Simulation summary

HSE06 gives the Vac_N–Ca_Al pair in 2H-aluminum nitride (charge +1, spin 1/2, about Cs symmetry, nucleus: Al with 3 N at 1.82 to 1.84 Å, 3.75 Å from the atom with the most spin) (remark: the isotropic part lacks core polarization) an isotropic hyperfine parameter a for ²⁷Al of -6.99 MHz and a ²⁷Al dipolar hyperfine coupling b (A∥ = a_iso + 2b) of 2.27 MHz.